With optB88-vdW//rev-vdW-DF2, we obtain for the reaction HCOOH* → COOH* + H* on Ru(0001) precovered with 1.9 (EtCp) per nm² (1.59 nm² cell) (remark: the same calculation in rev-vdW-DF2 missed its lab check on clean surfaces' barriers) an activation energy from the adsorbed reactant of 0.43 eV and a reverse Ea relative to isolated adsorbed products of 1.12 eV.